rev-vdW-DF2 run on CH3CH(ads) → CH3C(ads) + H(ads) on the Mo(321) surface (remark: not checked against measurements) finished: reaction energy relative to isolated adsorbed species, without coadsorbate interactions = -0.79 eV
RPBE//rev-vdW-DF2 run on CH2(a) → CH(a) + H(a) on Al3Sc(111)-Al/Sc finished: activation barrier relative to the adsorbed reactant = 1.33 eV